Simulation summary

Q: What does GGA-PBE give for AgZn2InSe4 (space group Pm, monoclinic) (-3.6% biaxial strain in the (001) plane, other dimensions held)?
A: The computed band gap is 0.00 eV.

Task: estimate the GGA-PBEsol result for MnFePtNi9 (space group P3m1) (-2.4% biaxial strain in the (0001) plane).
Answer: density of states within about 0.4 eV of the Fermi level 1.110 states/eV per atom, spin polarisation near the Fermi level -33.12 %, largest spin moment on one atom 3.214 μB, energy relative to the unstrained cell 20.43 meV/atom and mean in-plane stress, positive in tension -12.92 GPa

Q: What does GGA-PBE give for GeSi2 (space group Cm, monoclinic) (+1.6% uniaxial strain along [010])?
A: The longest distance from Ge to its first shell of neighbours is 2.487 Å and the mean transverse strain is -0.278 %.

Q: What does GGA-PBE give for ThCr2Si2-type LaPd2As2 (on the lattice of CaPd2As2)?
A: The density of states within about 0.2 eV of the Fermi level is 0.329 states/eV per atom.